Calculated properties

| Compound | Symmetry | System | Functional | Remark | Result |
|---|---|---|---|---|---|
| NaZnSb | P4/nmm | r2SCAN structure | LAK + Boltzmann transport with a constant mean free path | the same calculation in r2SCAN missed its lab check; its Fermi surface is small, so slight doping could change this greatly; it has a gap, or nearly one, in some functional, so may be no metal; so anisotropic that a polycrystal's value can lie far from the mean | ordinary RH at 295 K (H ∥ a, low-field limit, negative if electron-like) 443 ×10⁻¹⁰ m³/C; ordinary part of the weak-field Hall coefficient at 295 K for H//c (RH < 0 if electron-like) -84.2 ×10⁻¹⁰ m³/C; low-field ordinary Hall constant at 295 K, averaged over field directions (positive if hole-like) 267 ×10⁻¹⁰ m³/C |
| bilayer α-In₂Se₃ (tetrahedral sides facing away from each other) sliding from AbBcA BaCcB to AbBcA CbAaC stacking | - | with +1% biaxial strain applied, stacking notation starts at the bottom, capitals mark anions | HSE06-D3(BJ) on r2SCAN+rVV10 geometries | not checked against measurements | change in the electrostatic potential jump, upper minus lower vacuum -24.2 mV; switchable 2D polarisation (half the magnitude of the change in vertical dipole per unit area) 0.107 pC/m |
| clean NiAl(110) surface | - | C atom (in CO; bonded to O, and to Ni of the surface) of reacted COS (split into CO (on Ni) and S (on Al and Ni)), surface coverage 1.08 nm⁻² | RPBE ΔSCF on r2SCAN+rVV10 geometries | its lab check passed, but had no case like this; other products may be lower | C 1s core-electron binding energy (CEBE) from EF on a scale anchored to one measured line 286.01 eV |
| reduced-density amorphous InGaZnO₄ (ρ = 4.75 g cm⁻³) | - | In atom (neighbours O at 2.06, 2.10, 2.13, 2.18 and 2.23 Å; H at 2.30 Å; nearest metal Ga at 2.90 Å; 2.3 Å from the defect) at interstitial H (charge 0; as H on metal; nearest metals In at 2.3 Å, In at 2.5 Å, In at 2.6 Å, Ga at 2.7 Å and In at 2.8 Å) | r2SCAN | a learned potential made the glass; the structure isn't a minimum in HSE06; this method's Ga and In couplings were 30 to 70% too small in two measured radicals; the isotropic part lacks core polarization; this form is never the stable one in HSE06 | isotropic part of the ¹¹⁵In hyperfine tensor -220 MHz; ¹¹⁵In A-tensor principal value (smallest by absolute value) -207 MHz; ¹¹⁵In hyperfine coupling tensor principal component (intermediate in magnitude) -225 MHz; ¹¹⁵In hyperfine coupling tensor principal component (largest in magnitude) -228 MHz |
| polar Pca2₁ phase of HfO₂ with 12.5 cat.% Ta and N on 6.25% of anion sites | - | stress-free, one Hf₂₈Ta₄O₆₀N₄ SQS, monodomain, 1 = long axis, 3 = polarization direction with fluorite as the nonpolar reference | r2SCAN+rVV10 | - | e33 (clamped-ion) 0.62 C m⁻²; internal-strain part of the piezoelectric stress constant e33 -1.83 C m⁻²; clamped-ion elastic modulus C33 468 GPa |
| first transition state for H₃PO₄-assisted hydrolysis of the Si–N bond in the silicon nitride cluster model Si(NH₂)F₂-N(SiH₃)₂ in aqueous solution | - | 3 further explicit waters, etchant at 1 mol/L, associative path; at this point: Si-O forms | ωB97M-V/SMD//B3LYP-D4 | - | Wiberg bond order (WBO) of the silicon–nitrogen bond to the leaving group 0.77; net atomic charge of the silicon centre from intrinsic atomic orbitals 1.91 e; charge of the departing N atom in the intrinsic atomic orbital basis -1.34 e; forming-bond Si–O Wiberg index 0.13 |
| C11b WSi₂(110)/O/C11b WSi₂(110) junction with 2.8 O atoms/nm² | - | stacking from bottom to top, close-packed rows parallel | PBEsol + Landauer transport | the same calculation in r2SCAN missed its lab check on sharp joins of pure metals; an idealized interface; sensitive to the cell, as the crystal has few channels; a lower structure may exist | specific resistance (resistance × area) 11.5 fΩ m²; mean electron reflection probability 61.2 %; Landauer–Büttiker conductance per unit area 0.05335 ×10¹⁵ S/m² |
| wurtzite AlN | - | vacant aluminum site, charge -2, spin 1/2, about Cs symmetry, nucleus: Al with 4 N at 1.86 to 1.90 Å, 1.88 Å from the atom with the most spin | PBEsol on HSE06 geometries | - | ²⁷Al quadrupolar coupling constant -4.75 MHz; net spin within the atom's Voronoi cell 0.004 electrons |
| MoF₆ adsorbed on amorphous SiO₂ (OSiMe3: 2.1 nm⁻², OH: 2.1 nm⁻²) | - | undissociated, 0.69 molecules/nm² | r2SCAN+rVV10 | distant slab atoms move, so it may depend on the cell's size; one small patch, and a learned potential made the glass; the surface is metastable, as it has a lower form; at best metastable, as a reacted form is lower in r2SCAN+rVV10 | net charge of the adsorbed species by Bader partitioning -0.20 e; change in vacuum level on adsorption -0.12 eV |
| otherwise H-covered Si(110) | - | band of the Si-H stretch of SiH bonded to three Si (2 modes per cell) at the reacting site before the step SiH3Cl(g) → SiH3* + Cl* (at two bonded surface atoms (bare Si and bare Si)), 1.3 nm² cell | PBEsol | not checked against measurements; rough, from few k-points | per-cell infrared absorption intensity summed over x and y in the surface plane 150 km/mol |
| reaction Rh(acac)(cod)* → Rh(cod)* + acac* on Rh(111) precovered with 3.8 NH per nm² | - | 1.57 nm² cell, acac: acetylacetonate, cod: 1,5-cyclooctadiene | harmonic transition-state theory on r2SCAN+rVV10//rev-vdW-DF2 | the same calculation in rev-vdW-DF2 missed its lab check on clean surfaces' barriers; DFT didn't follow the whole path; the slab's lower magnetic state isn't used; may be too fast, as any rise to the separated fragments isn't counted | 200 °C forward rate constant, log10(k/s⁻¹) 9.1; 300 °C forward rate constant, log10(k/s⁻¹) 9.9; 400 °C forward rate constant, log10(k/s⁻¹) 10.4 |
| bare Mo(110) | - | reaction C4H7O* + H2O → butanal + OH* at a full inhibitor layer of butanal (bound by butanal → C4H7O* + ½ H2; 5.9 per nm²), 1.54 nm² cell, gas at 10 Pa | transition-state theory on optB88-vdW//r2SCAN+rVV10 | r2SCAN+rVV10 missed its lab check on layers' densities and losses; a higher saddle may lie on the way; the loss may only thin the layer; the reference surface relaxed to a lower form | log10 of the net rate per site in s⁻¹ at 150 °C, ignoring competing reactions -5.1; log10 of the net rate per site in s⁻¹ at 250 °C, ignoring competing reactions -4.0; log10 of the net rate per site in s⁻¹ at 350 °C, ignoring competing reactions -3.3; log10 of the net rate per site in s⁻¹ at 450 °C, ignoring competing reactions -2.7 |